With DFT-PBEsol, we obtain for HfPd (P4/nmm, #129) (+3% biaxial strain in the (110) plane) a computed energy band gap of 0.00 eV.
Calculations on Sn2BiSbSe5 (Cmc21) with DFT-PBEsol yield a computed energy band gap of 0.00 eV.
Calculations on C16H11IO (P1, #1) with rVV10 yield an average volume per atom of 10.8 Å³ per atom.
With rev-vdW-DF2, we obtain for Mg2MnCl6 (C2/m, #12) (spins alternating (110) planes) a highest spin magnetic moment among all atomic sites of 4.407 μB and an E − EFM (FM-initialized reference) of -10.88 meV per Mn atom.
With DFT-HSE06, we obtain for CuBSSe (Cc, #9) (-0.8% biaxial strain in the (100) plane) an average volume per atom of 15.3 Å³ per atom.
With MACE-MPA-0 (machine-learned potential), we obtain for Rh2PbAs (Pmc21, #26) (remark: without LO-TO splitting) a maximum zone-center phonon frequency (no LO-TO splitting) of 247 cm-1.
With DFT-r2SCAN, we obtain for Pd5AuBi4 (Immm, #71) (at 2 GPa) a maximum first-shell Pd–neighbour separation r_max of 2.907 Å and a dilatation ΔV/V of -1.895 %.
With DFT-HSE06, we obtain for AgCuCoSn (Pmmm, #47) (+3% shear strain between [010] and [100]) a N(E) within ~0.2 eV of EF of 0.352 states/eV per atom, an average Fermi velocity of 5.969 10⁵ m/s, a strain energy of 3.983 meV per atom and a τ_shear of 2.873 GPa.
Calculations on Ga2Al4N5As (P3m1) with optPBE-vdW yield an average volume per atom of 12.7 Å³ per atom.
With r²SCAN+rVV10, we obtain for C6HCl2N3O6 (C2) (remark: doubtful) a directionally averaged hole effective mass (harmonic mean) of 6.123 mₑ.
Calculations on RuCo2Al3 (P4/mmm) with DFT-PBEsol yield an average volume per atom of 12.0 Å³ per atom.
Calculations on Pt2Ga (P63/mmc, #194) with DFT-HSE06 yield a formation enthalpy of -0.68 eV per atom.
Calculations on NbGa2O4 (Imma, #74) with DFT-PBEsol yield an average volume per atom of 11.4 Å³ per atom.
Calculations on FeCuAl (P4/nmm) (spins parallel) with WC yield a highest spin magnetic moment among all atomic sites of 2.014 μB.
With MACE-MPA-0 (machine-learned potential), we obtain for SrTlO6Br (P312, #149) (on the lattice of SrTlO6I) a bulk modulus B0 of 61 GPa.
With DFT-r2SCAN, we obtain for V3SnO8 (P2) (+0.75% biaxial strain in the (100) plane) a maximum first-shell V–neighbour separation r_max of 2.098 Å and a strain perpendicular to the (100) plane of -0.816 %.